DFT results

According to r2SCAN+U, KNiO2 (#12) has a net magnetic moment of 0.00 μB/atom.

According to DFT-r2SCAN, Mg2MoO5 (#2) has a net magnetic moment of 0.00 μB/atom.

At the r2SCAN+U level, NiTiMoO6 (#163) shows a net magnetic moment of 0.00 μB/atom.

At the DFT-r2SCAN level, Ba3MoS6 (#5) shows a net magnetic moment of 0.00 μB/atom.

According to HSE06+D3, V3As2Se3 (#1) has a net magnetic moment of 0.00 μB/atom.

At the DFT-r2SCAN level, SrSc2IrO6 (#164) shows a net magnetic moment of 0.00 μB/atom.

According to DFT-r2SCAN, CaMn2Co5 (#194) has a net magnetic moment of 1.99 μB/atom.

According to DFT-r2SCAN, ScZr3O3N3 (#148) has a net magnetic moment of 0.00 μB/atom.

According to DFT-r2SCAN, Ti4FeC5 (#87) has a net magnetic moment of 0.00 μB/atom.

According to r2SCAN+rVV10, ZrAg4As3 (#166) has a net magnetic moment of 0.00 μB/atom.

At the DFT-r2SCAN level, Cs5KAsI3 (#38) shows a net magnetic moment of 0.00 μB/atom.

According to r2SCAN+rVV10, CaCrSb (#189) has a net magnetic moment of 0.00 μB/atom.